Computed values

zinc-blende AsGa, hydrogen–hydrogen complex (H_i–H_i), charge 0, Cs but nearly D2d symmetry, local vibrational mode: the 2nd highest of 4, mainly a rattling of the whole H2 molecule by HSE06 at r2SCAN's lattice → vibrational wavenumber in the harmonic approximation using a cell with 64 sites and a single k point 725 cm^-1
gaseous Ir(N2)⁺, triplet, cation of: (dinitrogen)iridium by ωB97X-D3(BJ) → vibrational wavenumber in the harmonic approximation (mode 1 out of 4, lowest first) 309 cm^-1, vibrational wavenumber in the harmonic approximation (mode 2 out of 4, lowest first) 310 cm^-1, vibrational wavenumber in the harmonic approximation (mode 3 out of 4, lowest first) 390 cm^-1, vibrational wavenumber in the harmonic approximation (mode 4 out of 4, lowest first) 2462 cm^-1